Calculated properties

Task: estimate the SCAN result for BeSnPSb in Cc (remark: doubtful: it includes the strain energy of another functional's geometry).
Answer: formation energy -0.10 eV/atom

Task: estimate the SevenNet-l3i5 (machine-learned potential) result for Y4PtNi3 in I4/mmm.
Answer: formation energy -0.60 eV/atom

Q: What does DFT-r2SCAN give for K2AlGaSe4 in P1?
A: The formation energy is -1.21 eV/atom.

Q: What does DFT-HSE06 give for BaSrHg2P2 in P-3m1 (remark: doubtful: it includes the strain energy of another functional's geometry)?
A: The formation energy is -0.57 eV/atom.

Task: estimate the TM result for Mg4Zn3CdSe8 in C2 (remark: doubtful: it includes the strain energy of another functional's geometry).
Answer: formation energy -0.90 eV/atom

Task: estimate the OFR2 result for TiRuNi3In3 in Amm2 (remark: doubtful: it includes the strain energy of another functional's geometry).
Answer: formation energy -0.21 eV/atom

Task: estimate the DFT (LDA) result for Co10CuPd in Cm (remark: doubtful: it includes the strain energy of another functional's geometry).
Answer: formation energy 0.07 eV/atom

Task: estimate the DFT-PBEsol result for Ti5Fe in Cmmm.
Answer: formation energy -0.13 eV/atom

Q: What does BEEF-vdW give for BaAgNiAl5 in Imm2?
A: The formation energy is -0.28 eV/atom.

Q: What does DFT-r2SCAN give for Mg2ZnHgTe4 in Aem2?
A: The formation energy is -0.70 eV/atom.

Task: estimate the revTPSS result for Pb2UP2O10 in C2/m (remark: doubtful: it includes the strain energy of another functional's geometry).
Answer: formation energy -2.20 eV/atom

Q: What does BEEF-vdW give for ThCuSbO in P4/nmm (remark: doubtful: it includes the strain energy of another functional's geometry)?
A: The formation energy is -1.75 eV/atom.

Task: estimate the DFT-r2SCAN result for CsSnPBr6 in P312.
Answer: formation energy -0.94 eV/atom

Task: estimate the DFT-r2SCAN result for Ti3TaCo4Al4 in Pmm2.
Answer: formation energy -0.21 eV/atom

Q: What does DFT-r2SCAN give for NdY2O4Cl in P4/mmm (remark: doubtful: the cell isn't fully relaxed)?
A: The formation energy is -3.44 eV/atom.

Q: What does OFR2 give for Ta5W4 in I4/mmm (remark: doubtful: it includes the strain energy of another functional's geometry)?
A: The formation energy is -0.08 eV/atom.

Task: estimate the MS0 result for AuAlS2 in I-42d.
Answer: formation energy -0.64 eV/atom

Q: What does SevenNet-l3i5 (machine-learned potential) give for Sc4RhCo3 in P4/mmm?
A: The formation energy is -0.56 eV/atom.

Q: What does vdW-DF-C09 give for Pd2Se3 in R-3m (remark: doubtful: it includes the strain energy of another functional's geometry)?
A: The formation energy is -0.25 eV/atom.

Q: What does DFT-HSE06 give for YTiVIr2 in I-4m2?
A: The formation energy is -0.83 eV/atom.

Q: What does DFT-r2SCAN give for ordered BeSe0.5S0.5 in P-4m2?
A: The formation energy is -1.07 eV/atom.

Q: What does SevenNet-0 (machine-learned potential) give for ZrTi2NbN4 in R3m?
A: The formation energy is -1.54 eV/atom.

When CeNi (Cmcm) is measured, the formation enthalpy is -60.6 kJ/mol (298 K, high temperature calorimetry).
Task: estimate the optB86b-vdW result for CeNi in Cmcm.
Answer: formation energy -0.29 eV/atom

Task: estimate the DFT-PBEsol result for Y3PtCd2 in P-3m1.
Answer: formation energy -0.62 eV/atom

Q: What does vdW-DF give for LaHI2 in P63/mmc?
A: The formation energy is -1.64 eV/atom.

Task: estimate the MACE-MPA-0 (machine-learned potential) result for HfRh4In2Si in P4/mmm.
Answer: formation energy -0.62 eV/atom

Task: estimate the MACE-MPA-0 (machine-learned potential) result for LiO2I in C2/c.
Answer: formation energy -0.94 eV/atom

Q: What does MACE-MPA-0 (machine-learned potential) give for RhNiP in P4/nmm?
A: The formation energy is -0.66 eV/atom.

Q: What does SCAN give for CuGa3As2Se2 in P-4m2 (remark: doubtful: it includes the strain energy of another functional's geometry)?
A: The formation energy is -0.44 eV/atom.

Task: estimate the DFT-r2SCAN result for Hf2ZnAl in Pmmm.
Answer: formation energy -0.28 eV/atom

Q: What does PET-MAD-S 1.6 (machine-learned potential) give for Rb2Hg3Sn2S8 in P-1?
A: The formation energy is -0.66 eV/atom.

Task: estimate the DFT-PBEsol result for NaLiSn4Cl10 in I422.
Answer: formation energy -1.21 eV/atom